DFT results

DFT-r2SCAN predicts that BaSrCuNbO<sub>6</sub> (F-43m) has a largest atomic moment of 1.00 μB, a magnetisation of 0.00 T and a lead of parallel spins over the best other order of -111.6 meV per magnetic atom.

r2SCAN+U gives Ba<sub>3</sub>Fe<sub>2</sub>TeO<sub>9</sub> (P6<sub>3</sub>mc) a largest atomic moment of 3.85 μB, a magnetisation of 0.00 T and a lead of parallel spins over the best other order of -235 meV per magnetic atom.

r2SCAN+U predicts that rhombohedral Ni2RhTiO6 (No. 146) has a largest atomic moment of 1.61 μB, a magnetisation of 0.35 T, a size of the spin polarisation at Fermi level of 100 % and a lead of parallel spins over the best other order of 11 meV per magnetic atom.

DFT-r2SCAN gives Sr<sub>2</sub>GaOsO<sub>6</sub> (P4/mmm) a largest atomic moment of 1.10 μB, a magnetisation of 0.00 T and a lead of parallel spins over the best other order of -329 meV per magnetic atom.